Calculated properties

PET-MAD-S 1.6 (machine-learned potential) run on Sc4SnGeN (Cmcm) finished: atomic volume = 19.3 Å³/atom
HSE06 hybrid DFT run on Ni2CuAl4 (R3m), (11-20) surface, 6.9 Å film finished: work function φ = 4.19 eV
r2SCAN meta-GGA run on Mg2CuInSe4 (Cm) finished: unit-cell edge length a = 15.31 Å, unit-cell edge length b = 4.177 Å, lattice constant c = 7.217 Å
HSE06 hybrid DFT run on TiW7 (P-4m2), substitutional niobium impurity at the titanium site, 1/4 substitution finished: substitution energy = 0.02 eV
HSE12 run on Mg3HfTiMnN6 (C2) finished: calculated band gap Eg = 1.86 eV
DFT (PBEsol) run on Ir4InSe8 (I-4m2), Pt substituting for Ir, 1 in 8 finished: density of electronic states g(E) within roughly 0.4 eV on either side of the Fermi level = 0.435 states/eV per atom
r2SCAN+D4 run on Ga2SeS, substitutional antimony impurity at the selenium site in a sheet, 1/8 substitution (remark: doubtful) finished: valence band maximum below the vacuum level = 5.93 eV
MACE-MPA-0 (machine-learned potential) run on In4Al2AsSb5 (C2) finished: B0 = 45 GPa
r2SCAN meta-GGA run on Cu4As (I4/m), (110) surface, 4.1 Å thick film finished: surface energy γ = 1.68 J/m2
HISS run on RbKNaSb (P-3m1), (10-10) surface, 14.6 Å thick film (remark: doubtful: the gap is so narrow that the bands may be crossed or inverted) finished: calculated band gap Eg = 0.09 eV
r2SCAN+D3(BJ) run on HfSn2S6 (P-31m), sheet, 1 layer finished: cleaving energy = 0.28 J/m2
r2SCAN meta-GGA run on LaPd7As2 (I4/mmm), (100) surface, 4.1 Å film (remark: doubtful) finished: density of electronic states g(E) within roughly 0.2 eV on either side of the Fermi level = 0.626 states/eV per atom